First-principles data

| Crystal | Space group | Case | Functional | Remark | Surface energy per unit area [J/m^2] |
|---|---|---|---|---|---|
| AgZrHf | P4/mmm | (110)-oriented surface, 9.0 Å slab | r2SCAN meta-GGA | - | 1.94 |
| InZnY2 | Fm-3m | (110)-oriented surface, 10.3 Å slab | DFT-LDA | doubtful: it includes the strain energy of another functional's geometry | 1.22 |
| YP5 (yttrium pentaphosphide) | P21/m | (001)-oriented surface, 10.3 Å slab | GAM | - | 1.48 |
| LiTaIrAl | F-43m | (110) surface, 6.5 Å film | PET-MAD-S 1.6 (machine-learned potential) | - | 1.98 |